1. AlInN2(010) [wurtzite (10-10)]/Bi2O2Se(101) heterostructure, fit 3: r2SCAN+rVV10 with HSE06 band edges valence band offset of the film with respect to the substrate -0.613 eV, conduction band offset of the film with respect to the substrate 0.953 eV
2. Pt6Si5(001) on top of Au(100): r2SCAN+rVV10 work per unit area to separate the interface into two free surfaces 2.67 J/m^2, shortest interfacial contact distance 2.51 angstrom, contact potential 0.0723 eV
3. 1L-MoSSe (Se side down) contacted by VTe2: r2SCAN+rVV10 ideal work of separation (unrelaxed) 0.290 J/m^2, out-of-plane spacing between the 2D layer and the electrode 3.66 angstrom, work function Φ of the contact 4.83 eV, vacuum level (VL) shift due to the added sheet 0.748 eV
4. Ni(001) in contact with Ga2O3(100) (β-gallia structure): r2SCAN+rVV10 with HSE06 band edges ΦBn 0.534 eV [expt.: Ni on Ga2O3 (β): Schottky barrier for electrons 1.1 eV (298 K, Ni/Au contact, ideality factor 1.08)]